Calculated properties

With DFT-r2SCAN, we obtain for polar orthorhombic (Pca21) ZrO2 with Ca on 6.25% of the cation sites and Mo on 6.25% of the cation sites (stress-free, one quasi-random Zr28Ca2Mo2O64 cell, single domain, axis 1 the long one and 3 along the polarization as counted from fluorite) (remark: not checked against measurements) a C<sub>11</sub> of 255 GPa, a C<sub>22</sub> of 338 GPa, a C<sub>33</sub> of 343 GPa, a C<sub>23</sub> of 103 GPa, a C<sub>13</sub> of 65 GPa and a C<sub>12</sub> of 86 GPa.
With DFT-PBEsol, we obtain for polar Pca2₁ Hf<sub>0.5</sub>Zr<sub>0.5</sub>O<sub>2</sub> with cation-site Gd and anion-site F fractions of 12.5% and 6.25% respectively (stress-free, one Hf<sub>14</sub>Zr<sub>14</sub>Gd<sub>4</sub>O<sub>60</sub>F<sub>4</sub> SQS, monodomain, 1 = long axis, 3 = polarization direction with fluorite as the nonpolar reference) (remark: not checked against measurements) a C<sub>11</sub> of 351 GPa, a C<sub>22</sub> of 361 GPa, a C<sub>33</sub> of 352 GPa, a C<sub>23</sub> of 128 GPa, a C<sub>13</sub> of 115 GPa and a C<sub>12</sub> of 144 GPa.
Calculations on magnesium- and hafnium-codoped wurtzite GaN, with 16.7% and 16.7% of cation sites occupied, respectively ((0001) film, ε<sub>xx</sub> = ε<sub>yy</sub> = 0%, single SQS cell (Ga<sub>32</sub>Mg<sub>8</sub>Hf<sub>8</sub>N<sub>48</sub>), single ferroelectric domain) with DFT-PBEsol (remark: not checked against measurements) yield a C<sub>11</sub> of 271 GPa, a C<sub>12</sub> of 126 GPa, a C<sub>13</sub> of 108 GPa, a C<sub>33</sub> of 239 GPa and a C<sub>44</sub> of 74 GPa.